r²SCAN gives akimotoite (MgSiO3) [R-3] (remark: doubtful) a directional harmonic mean hole mass ⟨1/m_h*⟩⁻¹ of 2.482 m_0.
DFT-LDA gives zinc-blende AlAs [F-43m] (-2.4% uniaxial strain along [110]) a directional harmonic mean hole mass ⟨1/m_h*⟩⁻¹ of 0.230 m_0.